We ran r2SCAN with HSE06 band edges on an arsenic substitutional on phosphorus (As$_{P}$) in gallium phosphide (GaP) and found that its stable dopant charge state q (the only one) is 0.00 e.
When Al(NH$_{3}$)Cl$_{3}$(cr) (Pbca molecular crystal, 8 f.u. per primitive cell) is calculated with PBE0-D4//rev-vdW-DF2 (remark: the same calculation in rev-vdW-DF2 missed its lab check on differences between like compounds; melting and decomposition are ignored), the vapour pressure at 25 °C expressed as log₁₀(p/Pa) is -4.1, the vapour pressure at 125 °C expressed as log₁₀(p/Pa) is 0.6, the vapour pressure at 175 °C expressed as log₁₀(p/Pa) is 2.1, the vapour pressure at 225 °C expressed as log₁₀(p/Pa) is 3.3 and the sublimation point at 1 Torr is 449 K.
When gaseous Bi(NMe2) (name: (dimethylamido)bismuth) is calculated with r2SCAN-D4//ωB97X-D3(BJ) (remark: the singlet is spin-contaminated, so the true gap may differ much; a ground state's spin is unsure), the singlet–triplet electronic energy gap (E$_{S}$ − E$_{T}$) is 0.17 eV.
When a strontium substitutional on hafnium complexed with the hydrogen interstitial (Sr$_{Hf}$–H$_{i}$) in baddeleyite-type hafnium oxide (overall spin moment 1 μB when the defect charge is 0, 0 μB when it is -1) is calculated with DFT (r2SCAN) (remark: one charge is never the lowest (negative U); such barriers missed their lab check, and real ones can be far lower), the height of the crossing point above the initial-state minimum in the configuration coordinate diagram, electron capture at q = 0 is 1.11 eV.
We ran r2SCAN+rVV10 on the reaction SiH2Cl2(g) → SiH2Cl* + Cl* (dissociative adsorption; SiH2Cl goes to the C atom and Cl to the Si atom) at an atom of a step's edge and a top atom bonded to it (bare Si and bare C) on otherwise H-covered 4H-SiC(000-1) with bilayer steps (2.62 nm² cell) (remark: this method missed its lab check on barriers; no saddle was found; the barrier from the intact adsorbed state is unknown) and found that its energy barrier measured from the start of the path is 0.00 eV.
We ran HSE06 ΔSCF on r2SCAN geometries on an O atom (neighbours Ga at 1.77 Å (which has 4 O), Ga at 1.79 Å (4 O); 2.46 Å from the defect) at an O vacancy (charge 0; the missing O was bonded to 1 In, 2 Ga and 1 Zn; nearest metals Ga at 1.6 Å, In at 2.1 Å, Ga at 2.2 Å, Zn at 2.5 Å and Ga at 2.9 Å) in amorphous InGaZnO4 of low density (4.75 g/cm³) (remark: not checked against measurements; a learned potential made the glass) and found that its O 1s chemical shift in binding energy, referenced to the average of all O sites in the defect-free film is -0.97 eV.
We ran transition-state theory on rev-vdW-DF2//r2SCAN+rVV10 on the reaction SiCl4 → SiCl3* + Cl* on dried amorphous SiO2, with strained, exposed Si and 1.4 free OH per nm² (1.45 nm² cell, gas at 10 Pa) (remark: this method missed its lab check on sticking probabilities; one patch of a glass that a learned potential made; the slab has a lower form; with estimated vibrations) and found that its log10 of the site-normalized net reaction rate in s⁻¹ at 150 °C, with competing channels neglected is -7.0, its log10 of the site-normalized net reaction rate in s⁻¹ at 250 °C, with competing channels neglected is -5.7, its log10 of the site-normalized net reaction rate in s⁻¹ at 350 °C, with competing channels neglected is -4.8 and its log10 of the site-normalized net reaction rate in s⁻¹ at 450 °C, with competing channels neglected is -4.1.
We ran DFT (PBEsol) on N at the asymmetric 31° grain boundary (-5 -3 4)/(-3 2 1) in θ-CuAl2 (lowest-lying configuration found, 3.63 solute atoms nm⁻²) (remark: not checked against measurements; the solute changed the boundary's structure) and found that its average segregation energy per solute atom relative to the most stable site in bulk CuAl$_{2}$ (negative if bound) is -0.27 eV.
When adsorbed CCCHO on Ru(10$\bar{1}$5) is calculated with r2SCAN+rVV10//rev-vdW-DF2 (remark: the same calculation in rev-vdW-DF2 missed its lab check), the E$_{form}$ (ref. CH$_{4}$(g), H$_{2}$O(g), H$_{2}$(g)) is 3.31 eV.
When Al randomly substituted for Ca in CaAl$_{4}$ (I4/mmm) (Ca-site fraction 30%, overall site fraction 6.0/100) is calculated with r2SCAN on PBEsol geometries (remark: the lattice partly rebuilt itself on relaxing; a cell changed shape, which a film might not allow), the rough proportion of the projected density of states (PDOS) at the Fermi energy due to calcium is 21 % and the rough proportion of the projected density of states (PDOS) at the Fermi energy due to aluminum is 79 %.
When the gas-phase ligand-exchange reaction TiI4 + BH3 → TiHI3 + BH2I is calculated with r2SCAN-D4//ωB97X-D3(BJ) (remark: not checked against measurements), the ΔH$_{rxn}$ at 298 K is 102.9 kJ/mol.
When the reaction NbBr5(g) + 2 SiHCl3(g) + 9/2 H2(g) → NbSi2(s) + 5 HBr(g) + 6 HCl(g) is calculated with CCSD(T) with measured sublimation enthalpies and rev-vdW-DF2's formation energy of the solid, the enthalpy change of the reaction at 298 K is 5.26 eV.
We ran r2SCAN+rVV10 on the reaction N(surface) + 3 HF(g) → 3 F(surface) + NH3(g) on rearranged form of bare β-Si3N4(0001), after replacing 4.0 N per nm² by 3 F each (1.50 nm² cell) (remark: not checked against measurements; a rebuilt layer, which a real surface needn't reach; its edge-sharing tetrahedra may be unusually reactive) and found that its avg. reaction energy, zero to current coverage is -6.79 eV and its mean ΔE$_{rxn}$ from 2.7 nm⁻² up to this coverage is -5.10 eV.
We ran scalar-relativistic LDA on the isolated neutral Be–F diatomic system (lowest electronic state found, relative to the separated-atom limit) (remark: not checked against measurements) and found that its interaction energy at a separation of 0.05 Å is 7544.3 eV, its interaction energy at a separation of 0.07 Å is 4845.6 eV, its interaction energy at a separation of 0.1 Å is 2925.1 eV, its interaction energy at a separation of 0.125 Å is 2073.4 eV, its interaction energy at a separation of 0.15 Å is 1529.1 eV and its interaction energy at a separation of 0.2 Å is 897.1 eV.
When In$_{7}$Pt$_{3}$ (Im$\bar{3}$m) (DFT-r2SCAN optimised crystal structure) is calculated with HSE06 + Boltzmann transport with a constant mean free path (remark: the same calculation in r2SCAN missed its lab check; the mean Hall coefficient's sign depends on the scattering that is assumed), the low-field Hall coefficient R$_{0}$ at T = 295 K is 2.45 ×10⁻¹⁰ m³/C.
We ran transition-state theory on r2SCAN+rVV10 with PBEsol's prefactor on one adsorbed Rh atom at an A-type step (square microfacet) of Rh(111) with an alternating Rh–Mn step edge (remark: this method missed its lab check on barriers; the adatom is metastable, as it's lower once it enters or rearranges the surface; the added element's arrangement is assumed; the prefactor is assumed, and may be tenfold off) and found that its push-out rate per path for descending the step at 25 °C is 5.5e+10 s⁻¹.
When gaseous TiF2(NH3) (name: amminedifluorotitanium) is calculated with ωB97X-D3(BJ), the zero-point energy is 1.134 eV, the lowest normal-mode frequency (harmonic) is 61 1/cm and the highest normal-mode frequency (harmonic) is 3604 1/cm.
We ran PW6B95-D3(BJ)//ωB97X-D3(BJ) on NbCl$_{5}$ + SiH$_{4}$ → Nb(SiH$_{3}$)Cl$_{4}$ + HCl (silylation, gas phase) (remark: not checked against measurements) and found that its ΔH‡(298 K) relative to separated reactants on the singlet surface is 112.9 kJ/mol.
When the Σ3 (111)[1$\bar{1}$0] symmetric tilt CSL boundary in CsCl-type RuAl with Ru substituted by Co (Γ = 1/0.62 atoms/nm²) is calculated with DFT (r2SCAN) (remark: not checked against measurements), the energy of the solute at its most stable segregation site minus that on a substitutional site in bulk RuAl is -0.15 eV.
We ran DFT-LDA on polar orthorhombic (Pca21) Hf0.5Zr0.5O2 with La on 3.12% of the cation sites, Gd on 3.12% of the cation sites and compensating vacancies on 1.56% of the O sites (stress-free, one quasi-random Hf15Zr15LaGdO63 cell) (remark: not checked against measurements) and found that its bulk modulus (Voigt–Reuss–Hill average) is 216 GPa and its G$_{VRH}$ is 105 GPa.
When an O atom (bonded to 1 In and 3 Zn; 3.62 Å from the defect) at an O vacancy (charge 0; the missing O was bonded to 2 In and 1 Ga; nearest metals Ga at 1.5 Å, In at 1.8 Å, Zn at 3.2 Å, In at 3.3 Å and Zn at 3.4 Å) in amorphous In-Ga-Zn oxide (In:Ga:Zn = 5:1:6) is calculated with HSE06 on r2SCAN geometries (remark: such values missed their lab check; a learned potential made the glass; includes a lasting rearrangement of the glass), the ¹⁷O C_Q is 2.07 MHz.
We ran PBE0-D3(BJ)//ωB97X-D3(BJ) on the gas-phase electron-impact dissociative ionization WOBr4 + e⁻ → O⁺ + WBr4 + 2e⁻ (remark: not checked against measurements) and found that its thermochemical threshold at 0 K is 19.58 eV.
We ran r2SCAN (VASP) on Ga on Si's site at the extrinsic stacking fault on (111) in Si (Fd-3m) (charge -1, relative to its site in the bulk) (remark: not checked against measurements) and found that its site energy at 1.2 Å from the fault center (cubic stacking) is -0.009 eV, its segregation energy in a hexagonally stacked layer 2.0 Å from the fault centre is -0.026 eV, its segregation energy in a hexagonally stacked layer 4.3 Å from the fault centre is -0.028 eV, its site energy at 5.1 Å from the fault center (cubic stacking) is -0.005 eV and its site energy at 13.8 Å from the fault center (cubic stacking) is 0.000 eV.
We ran DFT (r2SCAN) on slip by 1/3[-12-10] on (10-10) in ZnO (P63mc) (between atomic planes 1.86 Å apart, under 2% compressive biaxial strain in the plane) (remark: not checked against measurements) and found that its unstable stacking fault energy γ$_{usf}$ with relaxation only normal to the slip plane is 976 mJ/m², its position of the unstable stacking fault as a fraction of the slip vector (normal relaxation only) is 0.5 and its theoretical shear strength from the maximum slope of the γ-surface slip path, with relaxation only perpendicular to the slip plane is 10.38 GPa.